Calculated properties

compound  symmetry  theory  result
orthorhombic Nb2SiO5  #43  r²SCAN  density 4.74 g/cm³; energy above competing phases 219 meV/atom; cohesive energy 6.50 eV/atom
YGaTiO5  Pbam  r²SCAN  density 5.25 g/cm³; cohesive energy 6.39 eV/atom